Calculated properties

[PBEsol ΔSCF on r²SCAN+rVV10 geometries] hydroxylated (0001) surface of hexagonal La2O3 with 10.0 OH groups per nm², surface O atom (bonded to 2 La, and to Hf of the adsorbate; accepting an H bond from O; 0.1 Å above the adsorbate-free surface's top heavy atom) beside the adsorbed product of the step O-H* + O-Hf(C5H5)(NMe2)2* → (O)2Hf(C5H5)(NMe2)* + HNMe2 (earlier: HfCp(NMe2)3 binds at O-H and loses NMe2 as HNMe2), 0.83 nm⁻² coverage (remark: its lab check passed, but had no case like this; one of several forms of this termination; the surface is metastable, as it has a lower form; the product may have lower forms; a little less sure, as it converged slowly): core-level O 1s binding energy (from the vacuum level of the adsorbate-free surface, calibrated to one measured line) = 533.27 eV
[PBEsol on rescaled r²SCAN geometries] boron arsenide (#216), brittle cleavage parallel to the (111) crystallographic plane, fracture surfaces ending in B and As layers respectively, originally 2.07 Å apart (remark: not checked against measurements): peak traction (in rigid separation, estimated at r2SCAN's peak opening) = 31.8 GPa
[CCSD(T) with measured sublimation enthalpies and rev-vdW-DF2's formation energy of the solid] the reaction Ti(CH3)2Cp2(g) + 16 SiH2I2(g) → TiSi2(s) + 2 SiI4(g) + 12 SiI2(g) + 12 CH4(g): reaction enthalpy at 298 K = 5.26 eV
[optB88-vdW//rev-vdW-DF2] the reaction Ru(Me-amd)2(CO)2* + H* → Ru(Me-amd)(CO)2* + HMe-amd* on Ru(0001) precovered with 10.1 H per nm², 1.59 nm² cell, HMe-amd: N,N'-dimethylacetamidine, Me-amd: N,N'-dimethylacetamidinate (remark: the same calculation in rev-vdW-DF2 missed its lab check on clean surfaces' barriers; the search may have missed a lower arrangement of the layer; the clean surface's value is doubtful; the barrier may be too low, as DFT didn't follow the whole path; the clean surface was searched harder than the layer; the clean surface's cell may differ in width): energy of the transition state less that on the clean surface, both relative to the gas = 0.59 eV
[r²SCAN+rVV10] a 6-atom Zn cluster on α-cristobalite SiO2(101) with 4.9 F per nm², lowest heaped or upright form: shortest Zn-Zn distance within the cluster = 2.48 Å, shortest distance to a surface F atom = 3.21 Å, net Bader charge on the cluster = 0.13 e, net Hirshfeld spin moment on the cluster = 0.0 μB, adhesion energy against the free cluster frozen in this shape (positive if bound) = 0.49 eV
[B3LYP-D4/C-PCM] the first transition state in the aqueous cleavage of the Sn-O bond of Sn(OH)3-OIn(OH)2(H2O) (a cluster model of an oxide of In, Ga, Zn or Sn, such as IGZO or ITO) by HF, 3 further explicit waters, etchant at 1 mol/L, a path on which the metal first binds the new group; at this point: Sn-F forms: magnitude of the imaginary frequency = 68 cm-1, angle between the forming bond and the bond to the leaving group = 74 degrees
[ωB97M-V//ωB97X-D3(BJ)] metathesis reaction TaH3Br2 + SiH4 → TaH4Br + SiH3Br in the gas phase (remark: not checked against measurements; the saddle lies below the separated products): activation enthalpy at 298 K (from separated reactants, singlet path) = 69.0 kJ/mol
[rev-vdW-DF2//r²SCAN+rVV10] clean As-terminated Si(001)-(2×1), neutral Sb atom on Si's site, 2.36 nm² supercell (remark: r2SCAN+rVV10 missed its lab check; includes a rearrangement of the surface): segregation energy from the ninth atomic layer to the third atomic layer (under a dimer row) (negative if favourable) = 0.20 eV
[HSE06 at r²SCAN's lattice] ordered Hf0.5Zr0.5O2 (#7), carbon–scandium complex (C_{O}–Sc_{Hf}), polar orthorhombic phase, Hf and Zr in alternate (001) planes, charge +1, at a 3-fold site of O, C1 symmetry, local vibrational mode: the only one, mainly a stretch of O-C (remark: its lab check passed, but had no case like this; the structure may be metastable in r2SCAN; the ground state's spin is unsure): harmonic wavenumber (96-site cell, one k-point) = 1007 cm-1
[HSE06 hybrid DFT] wurtzite AlN (P63mc), Ca on Al's site next to interstitial H, charge +1, spin 1/2, about C1 symmetry, nucleus: N with 3 Al at 1.90 to 1.94 Å and 1 Ca at 2.24 Å, with the most spin: isotropic ¹⁴N hyperfine coupling a = 22.8 MHz, axial ¹⁴N hyperfine coupling b (A∥ = a + 2b) = 35.8 MHz, quadrupole coupling eQVzz/h of ¹⁴N = 5.27 MHz, field-gradient asymmetry η = 0.02, net spin on the atom (in its Voronoi cell) = 0.759 electrons, net s spin on the atom (in its PAW sphere) = 0.018 electrons
[ωB97M-V/SMD//B3LYP-D4 with no outer waters] ligand substitution in water ([Cu(H2O)4]⁺ + C7H3NO4²⁻ ⇄ [Cu(C7H3NO4)(H2O)]⁻ + 3 H2O), ligand, in any protonation state: dipicolinate (remark: this method missed its lab check; the method's mean absolute error on like measurements is 9.3 log units): log10 of the binding constant at 25 °C = 13.1, standard Gibbs energy of reaction at 25 °C = -75.1 kJ/mol
[r2SCAN meta-GGA] non-crystalline In–Ga–Zn oxide with [In]:[Ga]:[Zn] = 5:1:6, O atom (bonded to 2 In and 1 Zn; to 3 In and 1 Zn without the defect; 3.02 Å from the defect) at interstitial H (charge +1; as a hydroxyl; nearest metals Zn at 2.2 Å, In at 2.5 Å, Zn at 2.5 Å, In at 2.5 Å and In at 2.6 Å) (remark: such values missed their lab check; a learned potential made the glass): quadrupole coupling C_Q of ¹⁷O = 3.14 MHz, field-gradient asymmetry η = 0.47
[r²SCAN + harmonic transition-state theory] Ni3Si (Pm-3m), S migration by the interstitial mechanism (remark: not checked against measurements; the small cell strains the interstitial, raising its energy; the small cell strains the saddle, raising its energy; one hop wasn't confirmed by a DFT saddle, so a barrier may be higher; most of the impurity would be trapped at vacancies, so a measured diffusivity would be lower): log10 of the diffusivity in m²/s (100 °C) = -13.2, log10 of the diffusivity in m²/s (400 °C) = -10.3, log10 of the diffusivity in m²/s (800 °C) = -9.1, activation energy of diffusion (Arrhenius slope at 400 °C) = 0.45 eV, log10 of the diffusion prefactor D0 in m²/s (400 °C) = -6.9
[PBEsol on HSE06 geometries] monoclinic HfO2 (P21/c), C on O's site next to Si on Hf's site, charge -1, spin 1/2, on the O site with 4 Hf at a mean 2.20 Å, about C1 symmetry (remark: this charge is never the stable one): net spin on all the C atoms = 0.66 electrons, net spin on all the Hf atoms = 0.11 electrons, net spin on all the O atoms = 0.23 electrons, net spin on all the Si atoms = 0.00 electrons
[HSE06 on r²SCAN geometries] amorphous oxide of In and Ga in the atomic ratio 1:5, O atom (bonded to 3 Ga at 1.84 to 1.95 Å), melt-quench model no. 6, without defects (remark: such values missed their lab check; a learned potential made the glass): quadrupole coupling C_Q of ¹⁷O = 5.60 MHz
[optB88-vdW//rev-vdW-DF2] the reaction Al(iPr-amd)(CH3)2* → Al(CH3)2* + iPr-amd* on Co(0001), iPr-amd: N,N'-diisopropylacetamidinate (remark: the same calculation in rev-vdW-DF2 missed its lab check; the barrier may be far too high, as the path may not begin at the reactant's lowest pose; only an estimate, as no saddle converged): activation barrier from the adsorbed reactant = 1.38 eV, energy of the transition state relative to the gas-phase reactant = 0.09 eV
[HSE06 hybrid DFT] an As vacancy near the interface of Al2O3 on In0.5Ga0.5As(110), 9.1 Å into the In0.5Ga0.5As from interface 2, the lower (110) face of In0.5Ga0.5As against Al2O3, at a site bonded to 2 Ga + 2 In (remark: one site in one model; one charge is only metastable; this method missed its lab check; includes rebonding): vertical level above valence band of In0.5Ga0.5As (charge +2 to +1) = 0.20 eV, relaxation energy after the vertical transition (charge +2 to +1) = 0.74 eV, mass-weighted displacement ΔQ between the charge states (+2/+1) = 9.0 amu^½ Å
[RPBE on rescaled r²SCAN geometries] titanium trialuminide (#139), substrate-free layer, 1.13 nm thick, parallel to the (101) plane, tI8 D0₂₂ lattice, 13-layer slab cut 0.87 Å above the next Al layer, Al termination top and bottom, at 300 K, current parallel to [1-1-1] (remark: not checked against measurements): ballistic conductance per width = 5.30 G₀/nm, ballistic conductance per cross-sectional area = 0.357 ×10¹⁵ S/m², ratio to the bulk's ballistic conductance per area = 0.710, ratio to the bulk's conductivity (at the same constant relaxation time) = 0.538
[r²SCAN+rVV10] SiH2Cl2 on the bare Ge(111) (2×2) adatom–rest-atom surface, intact molecule, surface coverage 0.60 nm^-2 (remark: this method missed its lab check; at best metastable, as a reacted form is lower in r2SCAN+rVV10): adsorption energy (negative if bound) = -0.40 eV
[rev-vdW-DF2] the reaction RhF6* → RhF5* + F* on Al/Rh-terminated RhAl(110) precovered with 3.0 CH3CH(CH2)CH3 per nm², 1.01 nm² cell (remark: this method missed its lab check on clean surfaces' barriers; further bonds break past the saddle): energy of the transition state relative to the gas-phase reactant = -7.64 eV
[r²SCAN on HSE06 geometries] α-Al2O3 (R-3c), C on Al's site next to C on Al's site, charge +3, spin 1/2, about C1 symmetry, nucleus: Al with 6 O at 1.83 to 2.00 Å, 1.89 Å from the atom with the most spin (remark: the isotropic part lacks core polarization): isotropic ²⁷Al hyperfine coupling a = -21.4 MHz, axial ²⁷Al hyperfine coupling b (A∥ = a + 2b) = 0.73 MHz
[r²SCAN+rVV10] bare α-MoO3(010), ligand transfer O* + POCl3 → O-POCl2* + Cl*, which hands Cl to a top Mo atom (originally bonded to 6 O), 1.29 nm² cell (remark: the slab may be too thin): Bader charge of the reacting Mo atom at the transition state = 2.79 e, Bader charge of the reacting O atom at the transition state = -1.07 e, Bader charge of the reacting P atom at the transition state = 3.05 e, Bader charge of the reacting Cl atom at the transition state = -0.43 e
[PBEsol on HSE06 geometries] magnesium oxide, fluorine–fluorine complex (F_{O}–F_{O}), charge +1, spin 1/2, about D2h symmetry, nucleus: Mg with 4 O at 2.02 to 2.09 Å, with the most spin, mean of 2 alike (remark: this charge is never the stable one): quadrupole coupling eQVzz/h of ²⁵Mg = -6.15 MHz, net spin on the atom (in its Voronoi cell) = 0.108 electrons
[r²SCAN+rVV10 with HSE06 band edges] GaAlSb2 (P-4m2), interstitial Mg, an ordered alloy (remark: a lower state may be missing): zero phonon line (hole capture at charge +1) = 0.85 eV, relaxation energy (hole capture at charge +1) = 0.07 eV, emission width at 300 K (hole capture at charge +1) = 0.14 eV
[r²SCAN+rVV10] parallel bilayer of GaSe with its upper layer shifted 1/6 of the cell's long diagonal from AbbA AbbA stacking, under a vertical pressure of 4 GPa, sites lettered from the bottom, anions in capitals, AbbA BccB is at 1/3 (remark: not checked against measurements): energy (enthalpy) relative to AbbA BccB stacking = 145.40 meV per unit cell, interlayer spacing between the facing atomic planes = 3.157 Å, electrostatic potential step (vacuum above minus below) = -8.7 mV
[DFT (PBEsol)] Sn4 adsorbed on single-layer 1T-PtSe2, most stable cluster geometry obtained, surface reaction not included (remark: the same calculation in r2SCAN+rVV10 missed its lab check; the program warned about an electronic state): binding energy per atom against free atoms (positive if bound) = 2.83 eV
[DD-RSH-CAM + a hydrogenic model with r²SCAN's band mass] InAlP2 (P-4m2), interstitial Na (remark: a lower state may be missing; this method missed its lab check): transition level above valence band (+1/0) = 2.33 eV, transition level below conduction band (+1/0) = 0.05 eV
[one-shot HSE06 on r²SCAN+rVV10 orbitals and geometries] 2-cation-layer rutile (P42/mnm) SnO2(110) slab in vacuum, nothing adsorbed on either face (remark: not checked against measurements): surface energy (mean of both faces) = 1.09 J/m², energy relative to the bulk rutile (P42/mnm) phase = 728.9 meV per cation
[LAK on r²SCAN geometries] amorphous oxide of In and Ga in the atomic ratio 1:2, O atom (bonded to 1 In and 2 Ga; 3.83 Å from the defect) at an O vacancy (charge 0; the missing O was bonded to 3 Ga; nearest metals Ga at 1.4 Å, Ga at 1.6 Å, Ga at 2.3 Å, In at 3.2 Å and In at 3.7 Å) (remark: such values missed their lab check; a learned potential made the glass; includes a lasting rearrangement of the glass): quadrupole coupling C_Q of ¹⁷O = 4.92 MHz
[transition-state theory with Eckart tunneling on r²SCAN-D4//ωB97X-D3(BJ)] metathesis reaction InHF2 + SiH4 → InH2F + SiH3F in the gas phase (remark: not checked against measurements; overstated, as the saddle lies below the reactants): log10 of the rate constant in cm³ molecule⁻¹ s⁻¹ (100 °C, high-pressure limit) = -12.8, log10 of the rate constant in cm³ molecule⁻¹ s⁻¹ (200 °C, high-pressure limit) = -12.8, log10 of the rate constant in cm³ molecule⁻¹ s⁻¹ (300 °C, high-pressure limit) = -12.8, log10 of the rate constant in cm³ molecule⁻¹ s⁻¹ (400 °C, high-pressure limit) = -12.8
[r²SCAN ΔSCF] non-crystalline In–Ga–Zn oxide with [In]:[Ga]:[Zn] = 5:1:3, Zn atom (neighbours O at 1.93, 1.96, 2.02 and 2.07 Å; nearest metal Zn at 3.00 Å; 3.52 Å from the defect) at interstitial H (charge +1; as a hydroxyl; nearest metals Zn at 2.4 Å, Ga at 2.4 Å, In at 2.4 Å, In at 2.5 Å and Zn at 2.6 Å) (remark: not checked against measurements; a learned potential made the glass; without the cell's charged background, about 0.2 eV higher per unit of positive charge): core-level Zn 2p binding-energy shift (relative to its element's mean in the defect-free film) = 0.21 eV
[r2SCAN meta-GGA] molybdenum disilicide (#139), In_{i} migration: magnetic moment of In (in the lowest state) = 0 μB, relaxation volume (in the lowest state) = 28.1 Å³, shortest In-Si distance (in the lowest state) = 2.58 Å, shortest In-Mo distance (in the lowest state) = 2.68 Å